Computed values

compound & space group & system & functional & remark & surface energy [J/m²] \\
\hline
V5WRu4 & P4/mmm & (110) surface, 6.3 Å film & HSE06 & doubtful: it includes the strain energy of another functional's geometry & 2.83 \\
(11-20) TaW3N4 surface & No. 187 & 4.3 Å film & PBEsol & - & 2.50 \\